Calculated properties

Within PBEsol, Si: the Si(001) surface with 1 N, 1 O and 1 Si added, structure 11d79b is found to have an E − E_start of -0.86 eV.